Simulation summary

crystal  symmetry  method  result
AlZnScO₄  R3m, rhombohedral  rigid-ion Morse (force field)  elastic constant C44 78.00 GPa
Mg6AuAg  P4/mmm  PET-OMat-S (machine-learned potential)  elastic constant C44 35.76 GPa
Cu₆AgCo  P4/mmm, tetragonal  EAM (force field)  elastic constant C44 46.67 GPa; Poisson's ratio (Hill average) 0.384; longitudinal speed of sound in a polycrystal 4.137 km/s; transverse speed of sound in a polycrystal 1.797 km/s; elastic Debye temperature 259.5 K
ordered Sn₁.₅Ge₀.₅C  I4̄m2, tetragonal  PET-OMat-S (machine-learned potential)  elastic constant C44 53.72 GPa
Na2TaNbO6  P4/mmm  MACE-MPA-0 (machine-learned potential)  elastic constant C44 72.85 GPa; Poisson's ratio (Hill average) 0.269; longitudinal speed of sound in a polycrystal 7.633 km/s; transverse speed of sound in a polycrystal 4.289 km/s; elastic Debye temperature 608.2 K
CoBaCO₂  P4/mmm, tetragonal  CHGNet 0.3.0 (machine-learned potential)  elastic constant C44 48.72 GPa; Poisson's ratio (Hill average) 0.301; longitudinal speed of sound in a polycrystal 5.732 km/s; transverse speed of sound in a polycrystal 3.057 km/s; elastic Debye temperature 430.9 K
L12 Ru₃Nb  -  DFT-PBE  elastic constant C44 171.0 GPa; Poisson's ratio (Hill average) 0.293; longitudinal speed of sound in a polycrystal 6.303 km/s; transverse speed of sound in a polycrystal 3.413 km/s; elastic Debye temperature 462.4 K
AlIn₂P₂As  P3m1, trigonal  GFN1-xTB (tight binding)  elastic constant C44 16.75 GPa